Calculated properties

Calculations on a B atom occupying a Hf lattice site in monoclinic HfO₂ (P2₁/c, monoclinic) (charge +1, spin 1, about C1 symmetry, nucleus: Hf with 7 O at 2.03 to 2.25 Å, 6.3 Å from the atom with the most spin) with HSE (remark: a lower, rearranged state exists; the isotropic part lacks core polarization) yield a ¹⁷⁷Hf Fermi contact hyperfine interaction of 15.6 MHz and an axial part (A∥ − A_iso)/2 of the ¹⁷⁷Hf hyperfine tensor of 2.46 MHz.